DFT results

formula, symmetry, system, method, result
InAlO3, R32, -, DFT-LDA, bulk elastic modulus 216 GPa
MoSSe, Imm2, "sheet, 1 layer", PBE+D3(BJ), calculated smallest direct gap 1.589 eV
SnSi3C2Ge2, Pmm2, under +3% of biaxial strain in the (001) plane (on the ordered crystal's own axes), DFT-LDA, N(E) within ~0.4 eV of EF 0.234 states/eV per atom
iron palladium, R-3m, "(11-20) facet, film 5.3 angstroms in thickness", DFT (PBE), N(E) within ~0.2 eV of EF 0.807 states/eV per atom; spin polarization near the Fermi level -69.43 %; highest spin moment of any atom 2.962 Bohr magnetons
chromium oxide bromide, Pmmn, "2D form, 1 monolayer", DFT-LDA, E_vac − E_VBM 5.25 eV
Ru3Co, Imm2, "(100) facet, film 8.0 angstroms in thickness", DFT (PBE), net magnetic moment μ 0.33 μ_B/atom
Hf2CN, P-3m1, -, DFT (r2SCAN), N(E) within ~0.4 eV of EF 0.273 states/eV per atom
Pb2SeTe, Pmc21, "(110) surface, 12.7 Å film", DFT (PBE), E_vac − E_VBM 4.52 eV